Calculations on the gas-phase ligand exchange MoO2I2 + SiH3N(CH3)2 → MoO2(N(CH3)2)I + SiH3I with ωB97M-V//ωB97X-D3(BJ) yield an Eckart-barrier tunneling enhancement factor at the highest saddle point at 100 °C of 1, an Eckart-barrier tunneling enhancement factor at the highest saddle point at 200 °C of 1, an Eckart-barrier tunneling enhancement factor at the highest saddle point at 300 °C of 1 and an Eckart-barrier tunneling enhancement factor at the highest saddle point at 400 °C of 1. Calculations on the gas-phase reaction Al(CH3)3 + cyclo[NHSiH2NHSiH2] → Al(NHSiH2NHSiH2CH3)(CH3)2 (second reactant: a molecular model of a silazane ring of two Si; surface modeled: silicon nitride) with ωB97M-V//ωB97X-D3(BJ) yield an Eckart-barrier tunneling enhancement factor at the highest saddle point at 100 °C of 1, an Eckart-barrier tunneling enhancement factor at the highest saddle point at 200 °C of 1, an Eckart-barrier tunneling enhancement factor at the highest saddle point at 300 °C of 1 and an Eckart-barrier tunneling enhancement factor at the highest saddle point at 400 °C of 1. Calculations on the gas-phase proton-transfer reaction Ni(CH2CHCH2)2 + N2H4 → Ni(CH2CHCH2)(NH2NH) + CH3CHCH2 with ωB97M-V//ωB97X-D3(BJ) yield an Eckart-barrier tunneling enhancement factor at the highest saddle point at 100 °C of 2.9, an Eckart-barrier tunneling enhancement factor at the highest saddle point at 200 °C of 1.9, an Eckart-barrier tunneling enhancement factor at the highest saddle point at 300 °C of 1.5 and an Eckart-barrier tunneling enhancement factor at the highest saddle point at 400 °C of 1.4. Calculations on the gas-phase reaction HfI4 + Si(CH3)(OSiH3)3 → Hf(CH3)I3 + SiI(OSiH3)3 (second reactant: a molecular model of a methyl; surface modeled: a low-k organosilicate) with ωB97M-V//ωB97X-D3(BJ) (remark: another of the model's groups binds in the highest saddle, which may lie too low) yield an Eckart-barrier tunneling enhancement factor at the highest saddle point at 100 °C of 1, an Eckart-barrier tunneling enhancement factor at the highest saddle point at 200 °C of 1, an Eckart-barrier tunneling enhancement factor at the highest saddle point at 300 °C of 1 and an Eckart-barrier tunneling enhancement factor at the highest saddle point at 400 °C of 1.